Computed values

Calculations on a two-dimensional structure of As₂Te₃ (strained +2.4% along both in-plane axes) with WC yield an ionisation energy of 4.80 eV.
Calculations on a two-dimensional structure of PbO (ε = +2% along the shortest lattice translation, zero transverse strain) with GGA-PBE yield an ionisation energy of 4.47 eV.